Calculated properties

We ran r²SCAN+D3(BJ) on Mo$_4$S$_7$Se in Cm and found that its lattice parameter a is 25.45 angstrom, its lattice constant b is 3.185 angstrom, its c-axis length is 5.514 angstrom, its crystal density is 5.229 g/cm3, its mean NN distance is 2.409 angstrom and its lattice angle β of the conventional cell is 102.5 °.

We ran DFT-PBEsol on InScO$_3$ in R3c and found that its lattice parameter a is 5.410 angstrom, its c-axis length is 14.44 angstrom, its crystal density is 5.657 g/cm3, its mean NN distance is 2.074 angstrom, its shortest Sc–neighbor distance in the first coordination shell is 2.061 angstrom and its longest center-to-vertex distance in the Sc coordination polyhedron is 2.194 angstrom.

When PbSi$_3$C$_2$Ge$_2$ in Cmm2 (under uniaxial strain of -3% in the [001] direction) is calculated with DFT (r2SCAN), the lattice parameter a is 6.396 angstrom, the lattice constant b is 7.981 angstrom, the c-axis length is 5.211 angstrom, the crystal density is 5.753 g/cm3, the mean NN distance is 2.103 angstrom and the shortest Pb–neighbor distance in the first coordination shell is 2.502 angstrom.

We ran DFT-PBEsol on Y$_2$Mn$_2$S$_7$ in Fd$\bar{3}$m (nonmagnetic calculation) and found that its lattice parameter a is 11.76 angstrom, its crystal density is 4.183 g/cm3 and its mean NN distance is 2.340 angstrom.